Calculated properties

Within r²SCAN, LiAg3C4N4S4 (No. 1) (remark: doubtful: it includes the strain energy of another functional's geometry) is found to have a formation energy per atom of 0.02 eV/atom.

Within HSE, Li2ZnSiS4 (I-4) is found to have a calculated VBM–CBM gap of 4.37 eV. In experiments on Li2ZnSiS4 (orthorhombic), the band gap is 3.9 eV.

Pt4MgGa5 (No. 8) (uniaxial strain ∥ [001]: -1%) was studied in CHGNet 0.3.0 (machine-learned potential), where its volume equals 17.2 Å3/atom.

Within r²SCAN, MgSn5Se6 (No. 12) is found to have a formation energy per atom of -0.56 eV/atom.

Within AM05, HfAuGa (No. 189) (at the lattice parameters of HfRhGa) is found to have a density of states N(E) averaged over approximately EF ± 0.2 eV of 0.553 states/eV per atom.

V8Co (I4/mmm) was studied in PET-OMat-S (machine-learned potential), where its c44 equals 28.00 GPa, its VRH Poisson's ratio equals 0.395, its longitudinal acoustic velocity (polycrystalline average) equals 6.030 km s⁻¹, its transverse elastic wave velocity in the polycrystal equals 2.515 km s⁻¹ and its θD^el equals 360.3 K.

Within GGA-PBEsol, Ag3HfF7 (No. 8) is found to have a volume of 14.5 Å3/atom.

Co2NiIn3 (No. 123) was studied in GGA-PBEsol, where its volume equals 14.7 Å3/atom.